We ran PBEsol on molybdenum tetraboride [Immm] (+2% equibiaxial strain in (001), other strain components zero) and found that its average nearest-neighbor distance is 1.867 Å, its shortest B nearest-neighbour distance is 1.781 Å and its distance from B to its farthest first-shell neighbor is 1.954 Å.